Computed values

RbK2US4 (P2/m)
functional: r2SCAN+rVV10
electron effective mass: 21.00 m_e

Sc8Zr (Fmm2)
functional: DFT-r2SCAN
bulk modulus: 58 GPa

Cu2PtAl (F-43m)
functional: DFT-r2SCAN
mean Bader basin volume (Cu): 11.8 Å³
mean Bader basin volume (Pt): 22.9 Å³
mean Bader basin volume (Al): 5.7 Å³

Mn6OF11 (C2)
functional: r2SCAN+U
electron density of states mass: 2.1 m_e
effective density of conduction states at 300 K: 7.4e+19 per cm³
distance to the next conduction band of its spin: 4.02 eV
distance to the conduction bottom of the other spin: 2.88 eV
hole mass: 5.6 m_e
hole density of states mass: 3.2 m_e

La2Fe2Ga (Immm)
functional: DFT-r2SCAN
resistivity times mean free path along worst axis: 41.1 ×10⁻¹⁶ Ω m²

Ag3AuO2 (R-3m)
functional: DFT-r2SCAN
hole mass (in the ab plane): 1.1 m_e
hole mass (along c): 0.33 m_e

Hf3Zn11 (Immm)
functional: DFT-r2SCAN
states at the Fermi level per eV per atom of its element (Hf 5d): 1.22
states at the Fermi level per eV per atom of its element (Zn 3d): 0.014

IrGa2Al (Cmcm)
functional: DFT-r2SCAN
electrons per atom (filled shells, Al 3p): 1.7
band centre from the Fermi level (filled shells, Al 3p): -4.54 eV